Computed values

According to HSE06 on r2SCAN geometries, an O atom (bonded to 4 Zn; 3.78 Å from the defect) (the lower in coupling of 2 such) at interstitial H (charge -1; as a hydroxyl; nearest metals Zn at 2.3 Å, Zn at 2.4 Å, Zn at 2.6 Å, Ga at 2.6 Å and Zn at 2.6 Å) in amorphous Ga-Zn oxide (Ga:Zn = 1:5) (remark: such values missed their lab check; a learned potential made the glass; metals trap two of the electrons, and in HSE06 such forms are almost never as stable as charge +1; includes a lasting rearrangement of the glass) has a quadrupole coupling C_Q of ¹⁷O of -1.01 MHz.
According to LAK on r2SCAN geometries, an O atom (bonded to 1 In and 3 Zn; 3.32 Å from the defect) at an O vacancy holding two H (charge +2; as one H on metal and a hydroxyl; the missing O was bonded to 4 Zn; nearest metals Zn at 1.7 Å, Zn at 2.0 Å, Zn at 2.2 Å, Zn at 2.6 Å and In at 3.1 Å) in amorphous In-Zn mixed oxide with a molar In-to-Zn ratio of 1:5 (remark: such values missed their lab check; a learned potential made the glass; includes a lasting rearrangement of the glass) has a quadrupole coupling C_Q of ¹⁷O of -2.58 MHz.
According to DFT (r2SCAN), an O atom (bonded to 2 Ga and 1 Zn; 3.43 Å from the defect) at an O vacancy (charge +2; the missing O was bonded to 2 Ga and 1 Zn; nearest metals Zn at 2.6 Å, Ga at 2.9 Å, Ga at 3.0 Å, Zn at 3.1 Å and Zn at 3.2 Å) in amorphous mixed oxide of indium, gallium and zinc in the atomic proportions 1:1:2 (remark: such values missed their lab check; a learned potential made the glass; includes a lasting rearrangement of the glass) has a quadrupole coupling C_Q of ¹⁷O of 6.31 MHz and a field-gradient asymmetry η of 0.73.
At the HSE06 on r2SCAN geometries level, an O atom (bonded to 1 In, 1 Ga and 1 Zn; 2.74 Å from the defect) at an O vacancy with one H 3.5 Å away (charge -1; as H on metal; the missing O was bonded to 1 Ga and 3 Zn; the metals nearest to the vacant site are Zn at 1.5 Å, Ga at 1.7 Å, Zn at 2.0 Å, In at 3.3 Å and Ga at 3.5 Å) in amorphous In-Ga-Zn oxide (In:Ga:Zn = 3:2:1) (remark: such values missed their lab check; a learned potential made the glass; metals trap two of the electrons, and in HSE06 such forms are almost never as stable as charge +1) shows a quadrupole coupling C_Q of ¹⁷O of 3.86 MHz.
At the LAK on r2SCAN geometries level, an O atom (bonded to 2 Ga; to 1 In and 2 Ga without the defect; 1.41 Å from the defect) at interstitial H (charge -1; as a hydroxyl; nearest metals Ga at 2.4 Å, Ga at 2.5 Å, In at 2.6 Å, Ga at 2.8 Å and In at 3.2 Å) in amorphous mixed oxide of indium, gallium and zinc in the atomic proportions 2:3:1 (remark: such values missed their lab check; a learned potential made the glass; the structure isn't a minimum in HSE06; metals trap two of the electrons, and in HSE06 such forms are almost never as stable as charge +1) shows a quadrupole coupling C_Q of ¹⁷O of -3.69 MHz.
According to HSE06 on r2SCAN geometries, an O atom (bonded to 4 In; 3.53 Å from the defect) at interstitial H (charge -1; as H on metal; nearest metals In at 1.9 Å, In at 2.0 Å, In at 2.9 Å, In at 3.1 Å and In at 3.3 Å) in amorphous In-Zn mixed oxide with a molar In-to-Zn ratio of 5:1 (remark: such values missed their lab check; a learned potential made the glass; usually not the lowest form at this charge; includes a lasting rearrangement of the glass) has a quadrupole coupling C_Q of ¹⁷O of -2.47 MHz.
According to HSE06 on r2SCAN geometries, an O atom (bonded to 2 In and 2 Ga; 2.69 Å from the defect) at an O vacancy holding one H (charge -1; as H on metal; the missing O was bonded to 1 In and 3 Ga; nearest metals In at 1.5 Å, Ga at 1.7 Å, Ga at 2.1 Å, Ga at 2.7 Å and Ga at 3.0 Å) in amorphous In-Ga mixed oxide with a molar In-to-Ga ratio of 1:1 (remark: such values missed their lab check; a learned potential made the glass; metals trap two of the electrons, and in HSE06 such forms are almost never as stable as charge +1; includes a lasting rearrangement of the glass) has a quadrupole coupling C_Q of ¹⁷O of -3.22 MHz.
At the LAK on r2SCAN geometries level, an O atom (bonded to 1 In and 2 Ga; 3.45 Å from the defect) at an O vacancy (charge 0; the missing O was bonded to 3 In; nearest metals In at 1.6 Å, In at 1.9 Å, In at 2.3 Å, In at 3.3 Å and In at 3.5 Å) in amorphous In-Ga mixed oxide with a molar In-to-Ga ratio of 2:1 (remark: such values missed their lab check; a learned potential made the glass) shows a quadrupole coupling C_Q of ¹⁷O of 4.00 MHz.
At the r2SCAN with semicore states level, an O atom (bonded to 4 In at 2.07 to 2.33 Å) in amorphous In-Ga-Zn oxide (In:Ga:Zn = 10:1:1) (defect-free, quenched sample 6) (remark: such values missed their lab check; a learned potential made the glass) shows a quadrupole coupling C_Q of ¹⁷O of 1.62 MHz.
According to HSE06 on r2SCAN geometries, an O atom (bonded to 1 In and 2 Ga; 3.79 Å from the defect) at an O vacancy (charge +2; the missing O was bonded to 2 Ga and 1 Zn; nearest metals Ga at 1.9 Å, Zn at 2.6 Å, Ga at 2.6 Å, Ga at 3.3 Å and Zn at 3.4 Å) in amorphous mixed oxide of indium, gallium and zinc in the atomic proportions 1:3:2 (remark: such values missed their lab check; a learned potential made the glass) has a quadrupole coupling C_Q of ¹⁷O of 4.62 MHz.
At the r2SCAN with semicore states level, an O atom (bonded to 2 In and 2 Zn at 1.99 to 2.21 Å) in amorphous In-Zn mixed oxide with a molar In-to-Zn ratio of 1:2 (undefected host, quenched structure no. 5) (remark: such values missed their lab check; a learned potential made the glass) shows a quadrupole coupling C_Q of ¹⁷O of 2.86 MHz.
At the LAK on r2SCAN geometries level, an O atom (bonded to 1 In and 2 Ga; 3.45 Å from the defect) at interstitial H (charge -1; as a hydroxyl; nearest metals Ga at 2.4 Å, Ga at 2.5 Å, Ga at 2.6 Å, Ga at 2.6 Å and In at 2.8 Å) in amorphous In-Ga mixed oxide with a molar In-to-Ga ratio of 1:2 (remark: such values missed their lab check; a learned potential made the glass; metals trap two of the electrons, and in HSE06 such forms are almost never as stable as charge +1; includes a lasting rearrangement of the glass) shows a quadrupole coupling C_Q of ¹⁷O of 4.30 MHz.
According to r2SCAN with semicore states, an O atom (bonded to 2 Ga and 2 Zn at 1.87 to 2.39 Å) in amorphous mixed oxide of indium, gallium and zinc in the atomic proportions 1:4:1 (undefected host, quenched structure no. 8) (remark: such values missed their lab check; a learned potential made the glass) has a quadrupole coupling C_Q of ¹⁷O of 4.51 MHz.
At the DFT (r2SCAN) level, an O atom (bonded to 3 Ga; 2.72 Å from the defect) at interstitial H (charge +1; as a hydroxyl; nearest metals Ga at 2.3 Å, Ga at 2.4 Å, Ga at 2.7 Å, Ga at 2.9 Å and Ga at 3.1 Å) in amorphous Ga-Zn mixed oxide with a molar Ga-to-Zn ratio of 5:1 (remark: such values missed their lab check; a learned potential made the glass) shows a quadrupole coupling C_Q of ¹⁷O of 4.67 MHz and a field-gradient asymmetry η of 0.58.
At the DFT (r2SCAN) level, an O atom (bonded to 3 In and 1 Zn; 3.38 Å from the defect) at interstitial H (charge -1; as a hydroxyl; nearest metals Zn at 2.5 Å, Zn at 2.6 Å, Zn at 2.6 Å, In at 2.7 Å and In at 2.8 Å) in amorphous In-Zn mixed oxide with a molar In-to-Zn ratio of 2:1 (remark: such values missed their lab check; a learned potential made the glass; it may ionize in a larger cell; metals trap two of the electrons, and in HSE06 such forms are almost never as stable as charge +1; the sign means little, as η is near 1) shows a quadrupole coupling C_Q of ¹⁷O of 1.83 MHz and a field-gradient asymmetry η of 0.91.
At the LAK on r2SCAN geometries level, an O atom (bonded to 3 Ga at 1.87 to 1.88 Å) in amorphous In-Ga oxide (In:Ga = 1:5) (defect-free, quenched sample 3) (remark: such values missed their lab check; a learned potential made the glass) shows a quadrupole coupling C_Q of ¹⁷O of 5.77 MHz.
According to DFT (r2SCAN), an O atom (bonded to 2 Ga and 1 Zn; 3.76 Å from the defect) at interstitial H (charge -1; as a hydroxyl; nearest metals Ga at 2.4 Å, Zn at 2.6 Å, In at 3.0 Å, Ga at 3.1 Å and Ga at 3.5 Å) in amorphous In-Ga-Zn oxide (In:Ga:Zn = 1:2:1) (remark: such values missed their lab check; a learned potential made the glass; it may ionize in a larger cell; metals trap two of the electrons, and in HSE06 such forms are almost never as stable as charge +1) has a quadrupole coupling C_Q of ¹⁷O of 5.40 MHz and a field-gradient asymmetry η of 0.68.
According to HSE06 on r2SCAN geometries, an O atom (neighbours Ga at 1.81 Å (which has 4 O), Ga at 1.83 Å (4 O), Ga at 1.90 Å (3 O); 3.01 Å from the defect) at an O vacancy with one H 2.6 Å away (charge -1; as H on metal; the missing O was bonded to 4 Ga; the metals nearest to the vacant site are Ga at 1.5 Å, Ga at 1.8 Å, Ga at 2.3 Å, Ga at 2.3 Å and Ga at 3.3 Å) in glassy Ga2O3 (remark: such values missed their lab check; a learned potential made the glass; metals trap two of the electrons) has a quadrupole coupling C_Q of ¹⁷O of 5.94 MHz and a field-gradient asymmetry η of 0.19.
According to DFT (r2SCAN), an O atom (bonded to 1 In, 2 Ga and 1 Zn; 2.93 Å from the defect) at an O vacancy holding two H (charge +2; as one H on metal and a hydroxyl; the missing O was bonded to 1 In, 1 Ga and 1 Zn; nearest metals Ga at 1.7 Å, In at 2.3 Å, Zn at 2.4 Å, In at 3.3 Å and Zn at 3.4 Å) in amorphous In-Ga-Zn oxide (In:Ga:Zn = 2:1:2) (remark: such values missed their lab check; a learned potential made the glass) has a quadrupole coupling C_Q of ¹⁷O of 1.41 MHz and a field-gradient asymmetry η of 0.52.
According to LAK on r2SCAN geometries, an O atom (of a hydroxyl; neighbours Ga at 1.91 Å (which has 4 O), Zn at 2.00 Å (4 O), In at 2.47 Å (7 O); H at 0.981 Å; 0.98 Å from the defect) at interstitial H (charge -1; as a hydroxyl; nearest metals Ga at 2.2 Å, Zn at 2.3 Å, In at 2.4 Å, In at 3.0 Å and In at 3.0 Å) in amorphous mixed oxide of indium, gallium and zinc in the atomic proportions 2:1:1 (remark: such values missed their lab check; a learned potential made the glass; it may ionize in a larger cell; metals trap two of the electrons, and in HSE06 such forms are almost never as stable as charge +1) has a quadrupole coupling C_Q of ¹⁷O of -5.82 MHz and a field-gradient asymmetry η of 0.25.
According to r2SCAN with semicore states, an O atom (bonded to 2 Ga and 2 Zn at 1.88 to 2.13 Å) (the lower in coupling of 2 such) in amorphous Ga-Zn mixed oxide with a molar Ga-to-Zn ratio of 2:1 (undefected host, quenched structure no. 3) (remark: such values missed their lab check; a learned potential made the glass) has a quadrupole coupling C_Q of ¹⁷O of -2.62 MHz.
At the LAK on r2SCAN geometries level, an O atom (neighbours Zn at 1.93 Å (which has 4 O), Zn at 2.03 Å (4 O), Zn at 2.11 Å (4 O), In at 2.15 Å (5 O); 2.37 Å from the defect) at an O vacancy with one H 3.5 Å away (charge -1; as H on metal; the missing O was bonded to 1 In and 3 Zn; the metals nearest to the vacant site are Zn at 1.5 Å, Zn at 2.0 Å, Zn at 2.1 Å, In at 2.1 Å and In at 3.5 Å) in amorphous In-Zn oxide (In:Zn = 1:3) (remark: such values missed their lab check; a learned potential made the glass; it may ionize in a larger cell; metals trap two of the electrons, and in HSE06 such forms are almost never as stable as charge +1; the sign means little, as η is near 1) shows a quadrupole coupling C_Q of ¹⁷O of 2.72 MHz and a field-gradient asymmetry η of 0.86.
At the DFT (r2SCAN) level, an O atom (bonded to 2 Ga and 1 Zn; 3.69 Å from the defect) at an O vacancy (charge +2; the missing O was bonded to 2 Ga and 1 Zn; nearest metals Ga at 2.0 Å, Ga at 2.1 Å, Zn at 2.5 Å, Ga at 3.3 Å and Ga at 3.4 Å) in amorphous Ga-Zn mixed oxide with a molar Ga-to-Zn ratio of 1:1 (remark: such values missed their lab check; a learned potential made the glass) shows a quadrupole coupling C_Q of ¹⁷O of 4.91 MHz and a field-gradient asymmetry η of 0.42.
According to HSE06 on r2SCAN geometries, an O atom (bonded to 2 Ga and 1 Zn; 2.87 Å from the defect) at interstitial H (charge +1; as a hydroxyl; nearest metals Ga at 2.3 Å, Ga at 2.6 Å, In at 2.8 Å, Zn at 2.9 Å and In at 3.0 Å) in a-InGaZnO4 (cooling rate 3 K/ps) (remark: such values missed their lab check; a learned potential made the glass; includes a lasting rearrangement of the glass; the sign means little, as η is near 1) has a quadrupole coupling C_Q of ¹⁷O of -5.78 MHz.
At the DFT (r2SCAN) level, an O atom (bonded to 4 In; to 3 In and 1 Zn without the defect; 2.38 Å from the defect) at an O vacancy holding one H (charge -1; as H on metal; the missing O was bonded to 3 In and 1 Zn; nearest metals Zn at 1.7 Å, In at 1.9 Å, In at 2.7 Å, Zn at 3.1 Å and In at 3.2 Å) in amorphous In-Ga-Zn oxide (In:Ga:Zn = 5:1:6) (remark: such values missed their lab check; a learned potential made the glass; metals trap two of the electrons, and in HSE06 such forms are almost never as stable as charge +1) shows a quadrupole coupling C_Q of ¹⁷O of 3.51 MHz and a field-gradient asymmetry η of 0.36.
At the LAK on r2SCAN geometries level, an O atom (bonded to 2 In, 1 Ga and 1 Zn; 3.06 Å from the defect) at interstitial H (charge -1; as H on metal; nearest metals In at 1.9 Å, In at 2.0 Å, In at 3.0 Å, Zn at 3.5 Å and Zn at 3.6 Å) in amorphous In-Ga-Zn oxide (In:Ga:Zn = 2:1:3) (remark: such values missed their lab check; a learned potential made the glass; usually not the lowest form at this charge; includes a lasting rearrangement of the glass) shows a quadrupole coupling C_Q of ¹⁷O of -2.41 MHz.
At the LAK on r2SCAN geometries level, an O atom (bonded to 1 Ga and 3 Zn; 2.76 Å from the defect) at an O vacancy (charge 0; the missing O was bonded to 2 Ga and 2 Zn; nearest metals Ga at 1.5 Å, Zn at 1.5 Å, Ga at 1.9 Å, Zn at 2.9 Å and Ga at 3.5 Å) in amorphous Ga-Zn oxide (Ga:Zn = 1:2) (remark: such values missed their lab check; a learned potential made the glass; the sign means little, as η is near 1) shows a quadrupole coupling C_Q of ¹⁷O of -1.25 MHz.